{"compound": "extra iridium atom in organosilicate glass (SiCOH) in which every Si bears one methyl group", "system": "charge: +1, configurational average over supercells", "method": "HSE06 on r2SCAN geometries", "remark": "not checked against measurements; the glass is a bond-switching model; a saddle is unconfirmed; a lower path may be missing", "migration barrier over 10 Å from the lowest-energy site [eV]": 2.64}